Computed values

GeRu2Si (P21) was studied in MACE-MPA-0 (machine-learned potential) (remark: without LO-TO splitting), where its highest Γ-point phonon frequency equals 409 1/cm.

Within DFT-PBEsol, Hf3Al5 (Pmmm) is found to have a heat of formation of -0.40 eV/atom.

Ga5Au2SnSb (Imm2) was studied in DFT-PBEsol, where its heat of formation equals -0.08 eV/atom.

Within DFT-HSE06, ZrNbC2 (P-3m1) is found to have a theoretical band gap of 0.00 eV.

Within DFT-r2SCAN, WAs (tungsten arsenide) (Cmcm) (+3% biaxial strain parallel to (001), zero out-of-plane strain) is found to have a mean NN distance of 2.602 Å, a minimum distance from As to its nearest neighbors of 2.582 Å and a maximum first-shell bond length around arsenic of 2.957 Å.

Within DFT-r2SCAN, BaGdS2 (R-3m) (-3.6% biaxial strain in the (0001) plane, other dimensions held) is found to have a net magnetization of 1.77 μ_B/atom.

Within LAK, CsCdH3 (cesium cadmium hydride) (Pm-3m) is found to have an electronic density of states near the Fermi level (within about 0.2 eV) of 0.043 states/eV per atom.

Within PET-OMat-S (machine-learned potential), Cr3Pt5 (P4/mmm) (remark: doubtful: it relaxed to a cell whose proportions differ from the given one's by over 8%) is found to have a C44 of 104.6 GPa, a Poisson's ratio νH in the Hill approximation of 0.293, an aggregate compressional wave velocity VP of 4.600 km s⁻¹, a shear sound speed (polycrystalline) of 2.490 km s⁻¹ and a Debye temperature ΘD from the average sound velocity of 342.9 K.

Within TPSSh, C10H10O4Te2 (P-1) is found to have a theoretical lowest direct band-gap energy E_dir of 3.579 eV.

Within AM05, BaAg2Ga3 intermetallic (P6/mmm) is found to have a theoretical band gap of 0.00 eV.

MnCoTiSi2 (manganese cobalt titanium silicide) (I-4m2) was studied in DFT-r2SCAN (remark: doubtful), where its volume per atom equals 13.5 A^3/atom.

LiZnIn2 intermetallic (R-3m) was studied in DFT-PBEsol, where its K0 equals 42 GPa.

Within r²SCAN+SOC, FeO (P63mc) (on the lattice of CoO) is found to have a net magnetization of 2.00 μ_B/atom.

Within SevenNet-0 (machine-learned potential), ScNbMn2 intermetallic (P4/mmm) is found to have a C11 of 195.9 GPa, a C12 of 97.50 GPa, a C13 of 93.53 GPa, a C33 of 167.2 GPa and a C44 of -11.35 GPa.

Within DFT-HSE06, TaCoSi (tantalum cobalt silicide) (R-3m) is found to have a lowest zone-center optical phonon frequency (negative if imaginary) of 156.9 1/cm.

Within PBEsol+U, NiTaF6 (P4/mmm) (P4/mmm order with 33% unlike pairs) is found to have a volume per atom of 16.4 A^3/atom.

Within DFT-PBEsol, Cu4Al2InBS8 (C2) (-1% biaxial strain in the (001) plane) is found to have a theoretical band gap of 1.35 eV.

MgPbSe2 (magnesium lead selenide) (I-42d) was studied in DFT-PBEsol, where its volume per atom equals 31.8 A^3/atom.

Cd2Si2PAs3 (Cm) (P1 order with 50% unlike pairs) was studied in DFT-HSE06, where its theoretical band gap equals 0.00 eV.

Within r²SCAN+rVV10, CH7P7O4 (Pc) (remark: doubtful: it includes the strain energy of another functional's geometry) is found to have a heat of formation of -0.42 eV/atom.

Within SevenNet-l3i5 (machine-learned potential), HfO (hafnium(II) oxide) (P-62m) is found to have a volume per atom of 11.6 A^3/atom.

CTe2 (carbon ditelluride) (Pbcn) ((001) biaxial strain, ε = +2.4%) was studied in rVV10, where its hole effective mass mh* harmonically averaged over directions equals 0.553 m_e, its strain energy equals 1.984 meV per atom and its ⟨σ∥⟩ (tension positive) equals 0.376 GPa.

Within DFT-PBEsol, Pb2Hf2ZrO8 (lead hafnium zirconium oxide) (C2/m) is found to have a strong-absorption onset (α = 10 μm⁻¹) of 3.865 eV, a reflectance (589 nm) of 16.73 %, a refractive index at 589 nm of 2.384, an optical constant k at λ = 589 nm of 0.000, a refractive index at 193 nm of 2.141 and an optical constant k at λ = 193 nm of 1.645.

Within DFT-r2SCAN, Cs4MgCdGe2 (C2/m) is found to have a K0 of 13 GPa.

When unstrained Ni (fcc, Fm-3m) is measured, the saturation moment per atom is 0.606 μB (0 K). Within PBEsol+SOC, Ni (nickel) ((110) biaxial strain, ε = +1.5%) is found to have a net magnetization of 0.61 μ_B/atom.

Within mBEEF, MgCd2Sc6In3 intermetallic (C2/m) is found to have an electronic density of states near the Fermi level (within about 0.4 eV) of 0.729 states/eV per atom.

Ag2Cs2MgS4Zn (C222) was studied in HSEsol, where its strong-absorption onset (α = 10 μm⁻¹) equals 4.044 eV, its reflectance (589 nm) equals 14.31 %, its refractive index at 589 nm equals 2.217, its optical constant k at λ = 589 nm equals 0.000, its refractive index at 193 nm equals 1.959 and its optical constant k at λ = 193 nm equals 1.540.

Within r²SCANh+SOC, HgP4TeTl4 (R3m) is found to have a theoretical band gap of 0.15 eV.

Within r²SCAN+D3(BJ), C4H12F4O2Se2Sn2 (P-1) (at 1 GPa) is found to have an electron effective mass m* of 1.39 m_e.

Within DFT-HSE06, CdZn3Se4 (cadmium zinc selenide) (P-4m2) is found to have a volume per atom of 24.5 A^3/atom.

Within HSEsol, Co4Al3Ge (P4/mmm) (at 10 GPa) is found to have an electronic density of states near the Fermi level (within about 0.2 eV) of 0.121 states/eV per atom, a spin polarization near the Fermi level of 15.50 % and a largest atomic spin magnetic moment of 0.973 μ_B.

Cd3MgS2Se2 (Fmm2) was studied in PET-OMAD-S (machine-learned potential), where its heat of formation equals -0.77 eV/atom.